DFT results

SevenNet-0 (machine-learned potential) predicts that HfZr2 (P6/mmm, no. 191) has a min. optical phonon freq. at Γ (imag. as negative) of -38.68 cm-1.
r2SCAN gives Cd2HgZnS4 (R3m, no. 160) a calculated min. direct gap of 1.006 eV.
r2SCAN+SOC gives AgHg2InS4 (I-42m) (+1% uniaxial strain along [001]) a calculated band-gap energy of 0.2 eV.
PET-MAD-S 1.6 (machine-learned potential) gives yttrium(III) selenide (Y2Se3) (R-3c, no. 167) (in the Sc2Se3 lattice) (remark: without LO-TO splitting) a top zone-centre optical mode of 270 cm-1.